First-principles data

Crystal & Symmetry & Case & Method & Result & experiment \\
\hline
covellite CuS & - & - & r2SCAN & lattice parameter along the a axis 3.770 Å; lattice constant c 16.33 Å & a = 3.76, c = 16.2 Å (covellite) \\
Al10 Mo1 W1 & P312 & Zn$_\text{Al}$ (site 3 of 5), 1 out of 30 & LDA & lattice parameter along the a axis 4.850 Å; lattice constant c 8.747 Å; average of the 12 shortest interatomic distances from the doping site 2.742 Å; per-atom volume change ΔV/V$_{0}$ -0.252 % & - \\
Cu2 S1 Se1 & P3m1 & - & PBE & lattice parameter along the a axis 3.886 Å; lattice constant c 17.12 Å & - \\
HfSeTe & P3m1 & - & PBE+D3(BJ) & lattice parameter along the a axis 3.793 Å; lattice constant c 6.364 Å; crystallographic density D$_{x}$ 8.064 g/cc; average nearest-neighbor distance 2.734 Å; mean interlayer d-spacing 6.364 Å & - \\